N2H4 on Cl-precovered Mo(321) (7.2 Cl/nm²), in-plane cell area 1.11 nm²; rev-vdW-DF2; d_min(N–Mo), adsorbate N to surface Mo: 2.27 Å; N–H bond distance in the adsorbate: 1.03 Å; N-N bond length of the adsorbed species: 1.47 Å